Calculated properties

ωB97M-V//ωB97X-D3(BJ) gives the reactant complex of the gas-phase abstraction Ti(CH3CH(CH3)O)4 + CH3 → Ti(CH3CH(CH2)O)(CH3CH(CH3)O)3 + CH4 (doublet state) (remark: not checked against measurements) a relative enthalpy ΔH at 298 K (isolated reactants taken as zero) of -6.7 kJ mol⁻¹. r²SCAN on HSE06 geometries gives Na on Zn's site next to S on O's site in wurtzite ZnO in P63mc (charge 0, spin 1/2, about C3v symmetry, nucleus: Na with 4 O at 2.13 to 2.54 Å and 1 S at 2.60 Å, part of the defect, 2.6 Å from the atom with the most spin) (remark: this charge is never the stable one; the isotropic part lacks core polarization) an isotropic ²³Na HFCC of -7.36 MHz and an anisotropic HFCC b for Na-23 (A_parallel = a + 2b) of 2.61 MHz. r²SCAN+rVV10 predicts that perovskite BaZrO3 with 1 Zr vacancy and 2 O vacancies in 8 formula units (lowest arrangement found, stress-free, space group Pm) (remark: not checked against measurements) has a fractional contribution of oxygen to the valence band edge of 0.94, a fractional contribution of zirconium to the valence band edge of 0.05, a normalized projection of the CBM onto O atoms of 0.37, a normalized projection of the CBM onto Ba atoms of 0.32 and a normalized projection of the CBM onto Zr atoms of 0.31. PBE0-D3(BJ)/SMD//B3LYP-D4 predicts that H3O⁺-mediated hydrolytic cleavage of the Si–Si bond in the silicon model cluster Si(SiH3)3-SiH3 in aqueous acid (extra explicit H2O: 3, etchant: 1 mol/L, mechanism: dissociative) (remark: this method missed its lab check; probably too high, as the hydronium must stay beside the bond) has a relative Gibbs energy of the pre-reactive complex (25 °C, separated reactants as zero) of 31.9 kJ mol⁻¹, a Gibbs energy of the first transition state relative to the separated reactants (Si-Si breaks and 2 H transfers, 25 °C) of 208.3 kJ/mol, a ΔG of INT relative to isolated reactants at 25 °C (bond broken, vacated site empty) of 187.2 kJ mol⁻¹, a free energy of the Si–O bond-forming/H-transfer transition state TS2 at 25 °C relative to the reactants at infinite separation of 198.3 kJ mol⁻¹ and a ΔGPC relative to isolated reactants (T = 25 °C) of 24.2 kJ mol⁻¹. TASK on r²SCAN geometries gives Pb-doped SiGe (F-43m, 3.7×10²⁰ cm⁻³, 1.56% of Ge sites substituted) (ordered alloy supercell, periodic charge-neutral doping, pristine r2SCAN lattice constants, SOC not included) (remark: not checked against measurements) an Ec(L) − E_CBM in the undoped host of 0.541 eV and a L-valley energy relative to the conduction band edge (doped minus undoped) of 0.001 eV. r2SCAN meta-GGA predicts that an In atom (bonded to 5 O; to 6 O without the defect; 2.55 Å from the defect) at an O vacancy holding one H (charge +1; as H on metal; the missing O was bonded to 2 In and 1 Ga; nearest metals Ga at 1.9 Å, In at 1.9 Å, In at 2.5 Å, Ga at 2.9 Å and Zn at 3.0 Å) in amorphous InGaZnO_x (In/Ga/Zn molar ratio 2/3/1) (remark: not checked against measurements; a learned potential made the glass; without the cell's charged background, about 0.2 eV higher per unit of positive charge; with the core hole its sign may differ) has an In 1s binding energy shift in the initial-state approximation, relative to the In mean in the pristine film of 0.18 eV and an initial-state In 1s core-level binding energy shift relative to the same atom in the defect-free structure of 0.36 eV. r²SCAN molecular dynamics gives the Te PKA in Sb2Te3 (tetradymite structure, 3 bonded Sb neighbours, 140-atom simulation cell, 0 K, lattice from r2SCAN+rVV10, PKA velocity along [-1 0.34 0.66 -0.45], misaligned 100° from the nearest bond direction, straight-line closest approach 1.7 Å to the Te atom 3.5 Å downstream) a peak kinetic energy of any non-PKA atom (6.91 eV recoil) of 1.5 eV, a peak kinetic energy of any non-PKA atom (8.29 eV recoil) of 2.1 eV, a peak kinetic energy of any non-PKA atom (9.95 eV recoil) of 2.7 eV, a peak kinetic energy of any non-PKA atom (11.9 eV recoil) of 3.5 eV, a peak kinetic energy of any non-PKA atom (14.3 eV recoil) of 4.2 eV and a peak kinetic energy of any non-PKA atom (15.7 eV recoil) of 4.6 eV. HSE06 on r²SCAN geometries gives an O atom (bonded to 3 Ga; 2.67 Å from the defect) at an O vacancy holding two H (charge +2; as one H on metal and a hydroxyl; the missing O was bonded to 2 Ga and 1 Zn; nearest metals Ga at 1.8 Å, Ga at 1.9 Å, Zn at 2.6 Å, Ga at 2.9 Å and Ga at 3.7 Å) in amorphous In-Ga-Zn oxide (In:Ga:Zn = 1:4:1) (remark: such values missed their lab check; a learned potential made the glass) a ¹⁷O C_Q of 6.08 MHz.